Simulation summary

PBEsol on rescaled r²SCAN geometries gives cleavage through a sheet of P on Ir sites in the (111) plane of Ir (Fm-3m) (3.91 P per nm² or 1 per 4 primitive cells of the plane, neutral cell, cut between atomic planes 2.22 Å apart) (remark: not checked against measurements) a change in unrelaxed cleavage energy per P atom with respect to the pristine crystal of -1.28 eV, a critical stress σc for rigid cleavage, estimated at the r²SCAN peak-stress opening of 37.2 GPa and a relative shift of the maximum traction from the pure-crystal value, estimated at the opening of maximum traction in r2SCAN of -16.8 %.